crystal	case	method	remark	formation energy of the final state from the neutral site and gas-phase H2 [eV]
O vacancy near the HfO2/Ga-terminated GaAs(001) interface	0.1 Å into the GaAs from interface 1, the upper cation-terminated (001) face of GaAs against HfO2, total charge 0, reaction: the O vacancy + H2 → 2 H on its cations	HISS	one path at one site in one model; the products have a lower arrangement; not checked against measurements	0.66
an O vacancy near the interface of amorphous ZrO2 on amorphous Al2O3	1.8 Å into the amorphous ZrO2 from interface 1, total charge 0, reaction: the O vacancy + H2 → 2 H on its cations	r2SCAN	one path at one site in one model; not checked against measurements	-0.93
regular Ga-O bond near the interface of Al2SiO5 on GaN(0001)	0.1 Å into the amorphous Al2SiO5 from interface 1, the Ga face, (0001), of GaN against Al2SiO5, total charge 0, reaction: Ga-O + H2 → Ga-H + H-O	HSE06	one path at one site in one model; the products have a lower arrangement; not checked against measurements	1.82
intact Si-O bond near the HfO2/SiO2/Si(110) interface	1.0 Å into the amorphous SiO2 from interface 1, the upper (110) face of Si against SiO2, total charge 0, reaction: among the atoms of Si-O + H2, a step that breaks H-H and forms O-H and Si-H	r2SCAN	one path at one site in one model; may include a change elsewhere in the stack; not checked against measurements	1.83